Calculated properties

Within r2SCAN meta-GGA, Ta2NbVO10 (Pm) (remark: doubtful: it includes the strain energy of another functional's geometry) is found to have a ΔH_mix relative to TaNbO5 (P2/m) and TaVO5 (P2/m) of 2.044 meV per atom.